Calculated properties

crystal	case	method	remark	result
Mo_Al near the a-Al₂O₃/a-InGa₃Zn₂O₈ interface	0.0 Å deep in the a-InGa₃Zn₂O₈ layer measured from interface 1, bonded to 5 O	HSE06	one site in one model	transition level above valence band of amorphous InGa3Zn2O8 (+3/+2) 1.28 eV; transition level below conduction band of amorphous InGa3Zn2O8 (+3/+2) 1.58 eV; transition level above valence band of amorphous Al2O3 (+3/+2) 1.02 eV; transition level below conduction band of amorphous Al2O3 (+3/+2) 4.42 eV
N on O's site near the interface of amorphous HfO2 on amorphous InGa3Zn2O8	5.5 Å into the amorphous HfO2 from interface 1, at a site bonded to 4 Hf	TASK	one site in one model; a metastable level in HSE06; includes a wider rearrangement of the stack; not converged with the cell's size; the same calculation in HSE06 missed its lab check	transition level above valence band of amorphous InGa3Zn2O8 (+4/+3) 1.26 eV